undercoordinated As with two Ga neighbours and one As neighbour near the Al2O3/GaAs(001) interface with an As-terminated GaAs, 1.6 Å into the GaAs from interface 2, the lower As-terminated (001) face of GaAs against Al2O3, total charge 0, reaction: As-H → H in one of that atom's back bonds
functional: RPBE
remark: one path at one site in one model; the bonds that change differ from those named; not checked against measurements
reverse reaction barrier: 0.99 eV